Computed values

Formula & Space group & Case & Theory & Remark & Result \\
\hline
TiO$_2$ (rutile) & - & (111) epilayer with 50% of the coherency strain for WO$_2$, C2/c structure, axes of the rutile prototype with a ≤ b, monodomain at 0 K, mechanically clamped & LDA & the same calculation in r2SCAN+rVV10 missed its lab check; undoped rutile TiO2 comes out much too soft & permittivity between fields of ±1 MV/cm (normal to the film) 154; polarization induced by 1 MV/cm (normal to the film) 13.55 μC/cm²; energy density stored at 1 MV/cm (normal to the film) 6.59 J/cm³ \\
TiSi2 & Fddd & free-standing 0.57 nm diameter [010] nanowire, with a the shortest axis and c the longest, 15 atoms per repeat, as Ti5Si10 & r2SCAN & not checked against measurements; partly reconstructed from the ideal cut & excess energy over the bulk crystal (0 K) 1.091 eV/atom; excess energy per nominal surface area (0 K) 1.78 J/m² \\
gaseous Ir(OH)2 & - & name: dihydroxoiridium & CCSD(T)//ωB97X-D3(BJ) & not checked against measurements & anion vertical detachment energy 2.21 eV \\
silicon-rich hydrogenated amorphous silicon nitride (SiN:H) with 13% H (modelled as Si52N56H16) & - & reaction Si-N + HF → Si-F + H-N of one molecule with one Si-N bond, at one 1.75 Å bond picked as typical, with the attacked Si bonded to 1 H and 3 N, and the leaving N to 3 Si at angles of 108° and 125° to the bond & rev-vdW-DF2 on r2SCAN+rVV10 geometries & not checked against measurements; the glass is a bond-switching model & energy of the molecule beside the bond before it reacts (relative to the free gas and the empty glass) -0.49 eV \\
isolated neutral C–Cl diatomic system & - & lowest-lying state found, taken as positive with the positive pole at Cl & scalar-relativistic r2SCAN & - & dipole moment (0.1 Å apart) 3.34 D; dipole moment (0.125 Å apart) 3.26 D; dipole moment (0.15 Å apart) 3.16 D; dipole moment (0.2 Å apart) 3.07 D; dipole moment (0.25 Å apart) -4.26 D; dipole moment (0.3 Å apart) -4.20 D \\
clean cobalt (0001) surface & - & ordered monolayer of the sulfonic acid C18H38O3S (R-SO3H → RSO3* + ½ H2, R = octadecyl), areal density 3.81 nm⁻², 1-molecule supercell & optB88-vdW on rev-vdW-DF2 geometries & this kind of calculation missed its lab check; such changes were mostly too negative; noisy by about 0.05 eV & change in work function on coating -0.47 eV \\
Ir(111)-(2×2)-O (θ = 1/4, fcc sites) & - & surface Ir atom (bonded to 9 Ir, and to F of the adsorbate; 1.3 Å below the adsorbate-free surface's top heavy atom) beside reacted HF (split into F (on Ir) and H (on O)), adsorbed at a surface density of 0.98 × 10¹⁴ per cm² & r2SCAN ΔSCF on r2SCAN+rVV10 geometries & its lab check passed, but had no case like this; other products may be lower & core-level Ir 4f7/2 binding energy (from the Fermi level, calibrated to one measured line) 60.71 eV; core-level Ir 4f7/2 binding-energy shift (relative to the substrate's own line) -0.10 eV; initial-state part of the Ir 4f7/2 shift (relative to the substrate's own line) -0.13 eV; final-state (screening) part of the Ir 4f7/2 shift (relative to the substrate's own line) 0.03 eV \\
one Au atom on free-standing pristine monolayer 1H-WSe$_2$, at 4% biaxial tension & - & - & r2SCAN+rVV10 & this method missed its lab check & binding energy (at its deepest site, against the free atom, positive if bound) 0.98 eV; energy relative to the free atom (at the transition state for passing through) 1.07 eV; energy relative to bulk Au (at its deepest site) 2.84 eV; energy relative to bulk Au (at the transition state for passing through) 4.88 eV \\
amorphous SiC:H with a hydrogen content of 42 at.% (simulation cell Si$_{40}$C$_{44}$H$_{60}$) & - & one NO molecule, at the limiting aperture of a single model cell, centered 1.58 Å from the closest atom of the undeformed glass, with a nearest contact of 1.41 Å from diffusant N to network H & PBE0-D3(BJ) on r2SCAN+rVV10 geometries & not checked against measurements; the glass is a bond-switching model; the search can miss sites where the gas takes an electron or reacts; for the intact gas, which may also react with the glass; what the saddle joins is unconfirmed; the gas is partly an ion, which semilocal DFT favours; the top is approximate, as no saddle converged & barrier to permeation (highest point of the easiest path through the glass, relative to the free gas) 0.74 eV; barrier to diffusion (highest point of the easiest path through the glass, relative to the lowest site) 0.96 eV \\
rhombohedral yttrium oxide fluoride & R$\bar{3}$m & $\mathrm{As_{i}}$ defect & HSE06 & a lower state may be missing; the guest may have taken a host atom's site; an unsure finite-size correction; the host's gap may be too narrow; this method missed its lab check & transition level above valence band (+5/+3) 1.41 eV; transition level below conduction band (+5/+3) 5.22 eV \\
cubic yttrium sesquioxide & - & $\mathrm{Va_{Y}}$ defect, charge 0, spin 1/2, on the Y site with 6 O at a mean 2.28 Å, about C2 symmetry, nucleus: Y with 6 O at 2.19 to 2.61 Å, 2.61 Å from the atom with the most spin, mean of 2 alike & HSE06 & - & net spin on the atom (in its Voronoi cell) -0.001 electrons; net d spin on the atom (in its PAW sphere) -0.001 electrons \\
Ge dangling bond (backed by two Ge and one O) with P in place of the Ge near the interface of HfO2 on Ge(001) & - & 0.3 Å inside the Ge from interface 2, where its bottom (001) surface meets HfO$_2$ & r2SCAN & one site in one model; one charge is only metastable; the same calculation in HSE06 missed its lab check & transition level above valence band of Ge (0/-1) 0.72 eV \\
amorphous In-Ga-Zn oxide (In:Ga:Zn = 1:4:1) & - & Ga atom (bonded to 4 O; 3.89 Å from the defect) at interstitial H (charge +1; as a hydroxyl; nearest metals Ga at 2.4 Å, Ga at 2.5 Å, Ga at 2.6 Å, Ga at 2.6 Å and In at 2.7 Å) & LAK on r2SCAN geometries & such values missed their lab check; a learned potential made the glass & quadrupole coupling C_Q of ⁷¹Ga 24.3 MHz \\
wurtzite GaN with Gd on 16.7% of the cation sites & - & (0001) film at -1% biaxial strain, one quasi-random Ga40Gd8N48 cell & r2SCAN+rVV10 & not checked against measurements & static permittivity perpendicular to c (at fixed strain) 10.66; static permittivity along c (at fixed strain) 12.33 \\
MoOCl⁻ + NH$_2$ dissociation channel of gas-phase MoOCl(NH$_2$)⁻ & - & - & ωB97M-V//ωB97X-D3(BJ) & not checked against measurements; a ground state's spin is unsure & dissociation energy at 0 K 3.77 eV \\
H$_3$O⁺-assisted hydrolysis of Si(OSiH$_3$)$_2$(OCH$_3$)–OSiH$_3$ (a cluster mimicking SiO$_2$) at the Si–O bond in water & - & 3 additional explicit water molecules, 1 M etchant, associative mechanism & r2SCAN-D4/SMD//B3LYP-D4 & this method missed its lab check; probably too high, as the hydronium must stay beside the bond & Gibbs energy of the reactant complex relative to the separated reactants (25 °C) 29.6 kJ/mol; Gibbs energy of the first transition state relative to the separated reactants (Si-O forms and 2 H transfers, 25 °C) 85.2 kJ/mol; Gibbs energy of the first intermediate relative to the separated reactants (adduct, 25 °C) 87.7 kJ/mol; Gibbs energy of the second intermediate relative to the separated reactants (adduct, 25 °C) 84.2 kJ/mol; Gibbs energy of the second transition state relative to the separated reactants (Si-O breaks, 25 °C) 85.9 kJ/mol; Gibbs energy of the product complex relative to the separated reactants (25 °C) 43.9 kJ/mol \\
rutile tin(IV) oxide & P4$_2$/mnm & $\mathrm{Nb_{Sn}}$-$\mathrm{Al_{Sn}}$ complex, charge 0, atom: Nb with 6 O at 1.93 to 2.08 Å, part of the defect & PBEsol ΔSCF on r2SCAN geometries & such values missed their lab check, which had only other elements; less sure, as charge may have moved towards the hole & core-level Nb 3d binding-energy shift (relative to Nb on Sn's site at charge +1) -0.42 eV \\
N-decorated Σ5(001) twist GB in fcc-Cu & - & solute concentration per unit boundary area: 1.56 nm⁻² & r2SCAN & this method missed its lab check & segregation energy from its most stable site in bulk Cu (negative if bound) (most stable site) -0.64 eV \\
Si0.5Ge0.5(100)-(2×1), with one H on each dimer atom & - & etch step (*Ge)(*GeH)(*Si)SiH + H(g) → (*Ge)(*Si)SiH2 + *GeH• (H• breaking the Si-Ge dimer bond, from the Si side), at a site where one Si atom starts bonded to H at 1.49, Si at 2.36, Ge at 2.40, Ge at 2.45 Å, 1.22 nm² cell & RPBE//r2SCAN+rVV10 & not checked against measurements; one random arrangement of the alloy & reaction energy (from the separated reactants to the product) -1.32 eV \\
SiO$_2$ on a Si(111) substrate & - & Si dangling bond (backed by three Si, a centre of the Pb family) near the interface, z = 1.1 Å into Si, with z = 0 at interface 1 & r2SCAN & one site in one model; one charge is only metastable; the same calculation in HSE06 failed its lab check & transition level above valence band of Si (+1/0) -0.09 eV; transition level above valence band of Si (0/-1) 0.83 eV \\
amorphous Ga-Zn-O with Ga:Zn = 1:5 & - & Zn atom (bonded to 3 O and 1 H; to 4 O without the defect; 1.80 Å from the defect) at interstitial H (charge -1; as H on metal; nearest metals Zn at 1.6 Å, Zn at 1.8 Å, Zn at 2.6 Å, Ga at 2.9 Å and Zn at 3.2 Å) & r2SCAN & not checked against measurements; a learned potential made the glass; usually not the lowest form at this charge; without the cell's charged background, about 0.2 eV higher per unit of positive charge; with the core hole its sign may differ & initial-state Zn 1s binding-energy shift (relative to its element's mean in the defect-free film) 0.52 eV; initial-state Zn 1s binding-energy shift (relative to the same atom without the defect) 0.29 eV \\
non-crystalline In–Ga–Zn oxide with [In]:[Ga]:[Zn] = 2:1:1 & - & O atom (bonded to 1 In, 1 Ga and 1 Zn; 2.74 Å from the defect) (the lower in coupling of 2 such) at an O vacancy (charge +2; the missing O was bonded to 1 In and 2 Ga; nearest metals In at 2.0 Å, Ga at 2.6 Å, Ga at 2.7 Å, Zn at 3.1 Å and Zn at 3.3 Å) & LAK on r2SCAN geometries & such values missed their lab check; a learned potential made the glass & quadrupole coupling C_Q of ¹⁷O 4.18 MHz \\
isolated neutral Ne–Zr diatomic system & - & zero of energy at infinitely separated atoms, lowest electronic state obtained & scalar-relativistic MP2 & not checked against measurements & interaction energy (2.6 Å apart) 0.341 eV; interaction energy (2.8 Å apart) 0.240 eV \\
amorphous Si$_3$N$_4$ surface with 4.3 NH$_2$ nm⁻² and 4.3 NH nm⁻² & - & reaction N-H* + Ru(dmpd)2 → N-Ru(dmpd)* + Hdmpd (Ru(dmpd)2 = bis(2,4-dimethylpentadienyl)ruthenium), 1.16 nm² supercell, gas pressure 10 Pa & transition-state theory on ωB97M-V//r2SCAN+rVV10 & r2SCAN+rVV10 missed its lab check on sticking probabilities; its edge-sharing tetrahedra may be unusually reactive; one patch of a glass that a learned potential made; the slab has a lower form & log10 of the net rate per site in s⁻¹, ignoring competing reactions (150 °C) -9.1; log10 of the net rate per site in s⁻¹, ignoring competing reactions (250 °C) -7.5; log10 of the net rate per site in s⁻¹, ignoring competing reactions (350 °C) -6.7; log10 of the net rate per site in s⁻¹, ignoring competing reactions (450 °C) -6.0 \\